## Sn3GeSi6 in R3m, Bi substituting for Sn (site 2 of 3), 1 in 12
MACE-MPA-0 (machine-learned potential) results
energy of substitution: 0.8 eV

## tetragonal Mn2AlB2 in P4/mbm, rhenium dopant on a manganese site, substituted fraction x = 1/12
PBEsol results
energy of substitution: 0.7 eV

## rhombohedral MoNiAl10 in R-3, cobalt dopant on a nickel site, substituted fraction x = 1/4
BEEF-vdW results
remark: doubtful: it includes the strain energy of another functional's geometry
energy of substitution: -0.1 eV

## HfTiP in P31m, Mn substituting for Hf, 1 in 9
r2SCAN+rVV10 results
remark: doubtful: it includes the strain energy of another functional's geometry
energy of substitution: 1.6 eV

## monoclinic GeBi4S7 in Cm, antimony dopant on a bismuth site (site 2 of 4), substituted fraction x = 1/12
SevenNet-0 (machine-learned potential) results
remark: doubtful: it includes the strain energy of another functional's geometry
energy of substitution: 0.1 eV

## MoSi2-type Ti2Pd, yttrium dopant on a palladium site, substituted fraction x = 1/9
SOGGA11 results
remark: doubtful: it includes the strain energy of another functional's geometry
energy of substitution: 3.0 eV

## D019 Ti3In in P63/mmc, Nb substituting for In, 1 in 6
r2SCAN results
energy of substitution: 1.3 eV

## Sc6Sn2Si in P31m, Nb substituting for Sc (12-fold site), 1 in 18
HSE06 results
energy of substitution: 0.5 eV

## tetragonal Ca2MgRh4As3 in P-4m2, phosphorus dopant on an arsenic site (4-fold site), substituted fraction x = 1/12
r2SCAN results
energy of substitution: -0.5 eV

## A15 Nb3Rh, palladium dopant on a niobium site, substituted fraction x = 1/24
HSE06 results
energy of substitution: 0.3 eV

## trigonal CoSi4 in P3_121, tin dopant on a silicon site (site 2 of 3), substituted fraction x = 1/24
LDA results
remark: doubtful: it includes the strain energy of another functional's geometry
energy of substitution: 0.8 eV

## NaCl-type GaN, chromium dopant on a gallium site, substituted fraction x = 1/27
AM05 results
remark: doubtful: it includes the strain energy of another functional's geometry
energy of substitution: -0.3 eV

## tetragonal BaSrAg2Te2F2 in P4mm, calcium dopant on a strontium site, substituted fraction x = 1/4
HSE06 results
remark: doubtful: it includes the strain energy of another functional's geometry
energy of substitution: 0.4 eV

## tetragonal Sc2HfP2 in P4/mbm, tellurium dopant on a phosphorus site, substituted fraction x = 1/16
SevenNet-0 (machine-learned potential) results
energy of substitution: 1.1 eV

## MgPb2Se3 in P-3m1, Te substituting for Se (next to 6 Pb), 1 in 12
r2SCAN results
energy of substitution: 0.6 eV

## antifluorite Mg2Si, bismuth dopant on a silicon site, substituted fraction x = 1/16
r2SCAN results
remark: doubtful
energy of substitution: 0.1 eV

## SrPdP in I41md, Cl substituting for P, 1 in 10
PBEsol results
energy of substitution: -0.4 eV

## SrHfV2O8 in C2/m, N substituting for O (site 2 of 3), 1 in 32
PBEsol results
energy of substitution: 5.3 eV

## hexagonal Ti5Si3, tungsten dopant on a titanium site (8-fold site), substituted fraction x = 1/20
r2SCAN results
energy of substitution: 0.6 eV

## pyrite-type SnO2 in Pa-3, W substituting for Sn, 1 in 8
optB88-vdW results
energy of substitution: -1.3 eV

## orthorhombic Hf3InN in Cmcm, tin dopant on an indium site, substituted fraction x = 1/6
HSE06 results
energy of substitution: -0.4 eV

## rhombohedral Mg3Zn4Se7 in R3m, sulfur dopant on a selenium site (site 7 of 7), substituted fraction x = 1/21
HSE06 results
energy of substitution: -0.4 eV

## tetragonal In2Ga2BAs5 in I-4m2, silicon dopant on a boron site, substituted fraction x = 1/5
HSE06 results
remark: doubtful
energy of substitution: -1.2 eV

## hexagonal LaTiGe3 in P6_3/mmc, gadolinium dopant on a lanthanum site, substituted fraction x = 1/6
SevenNet-0 (machine-learned potential) results
energy of substitution: 0.5 eV

## CrV2WN4 in P-6m2, S substituting for N (next to 3 V and 3 W), 1 in 16
vdW-DF-cx results
remark: doubtful: it includes the strain energy of another functional's geometry
energy of substitution: 3.4 eV

## tetragonal Mg2YPd5 in I4/mmm, cadmium dopant on a magnesium site, substituted fraction x = 1/8
PET-OMAD-S (machine-learned potential) results
energy of substitution: 0.5 eV

## trigonal Sc3Pd2In4 in P3, lutetium dopant on a scandium site, substituted fraction x = 1/9
HSE06 results
energy of substitution: -0.1 eV

## trigonal W3ReS7Se in P3m1, tellurium dopant on a sulfur site (site 7 of 7), substituted fraction x = 1/21
r2SCAN+rVV10 results
energy of substitution: 1.6 eV

## HgZn3Se2Te2 in R3m, In substituting for Zn (site 2 of 3), 1 in 12
TM results
remark: doubtful: it includes the strain energy of another functional's geometry
energy of substitution: 0.8 eV

## hexagonal Sc3RhAl3Si2 in P-62m, zinc dopant on an aluminum site, substituted fraction x = 1/9
HSE06 results
energy of substitution: 0.3 eV

## monoclinic Pd5Se4 in P2_1/c, phosphorus dopant on a selenium site (site 1 of 2), substituted fraction x = 1/16
GAM results
remark: doubtful: it includes the strain energy of another functional's geometry
energy of substitution: 0.3 eV

## orthorhombic Sc2S3 in Fddd, vanadium dopant on a scandium site (site 1 of 2), substituted fraction x = 1/16
PBEsol results
energy of substitution: 3.0 eV